F_O in a-InGaZnO4 (cooling rate 3 K/ps), mean of the values at the individual sites by HISS + transition-state theory with r2SCAN prefactors (remark: a learned potential made the glass; not checked against measurements; a lower hop is often missed; one hop doesn't show how mobile it is) -> decimal logarithm of the per-second rate for F hopping to another site over the lowest barrier, charge +1, at 100 °C -9.7, decimal logarithm of the per-second rate for F hopping to another site over the lowest barrier, charge +1, at 250 °C -3.1, decimal logarithm of the per-second rate for F hopping to another site over the lowest barrier, charge +1, at 400 °C 0.6